{"compound": "tetragonal LaPd₂Si₂", "space_group": "I4/mmm, tetragonal", "method": "r2SCAN + spin-orbit coupling", "remark": "not checked against measurements", "electron-phonon coupling constant λ": 0.412, "transport electron-phonon coupling constant λ_tr (along a)": 0.497, "transport electron-phonon coupling constant λ_tr (along c)": 0.386, "logarithmic average phonon energy ω_log [meV]": 15.1}
{"compound": "Cu2As", "space_group": "P4/nmm", "method": "DFT (r2SCAN)", "remark": "not checked against measurements", "electron-phonon coupling constant λ": 0.429, "transport electron-phonon coupling constant λ_tr (along a)": 0.491, "transport electron-phonon coupling constant λ_tr (along c)": 0.417, "logarithmic average phonon energy ω_log [meV]": 11.3}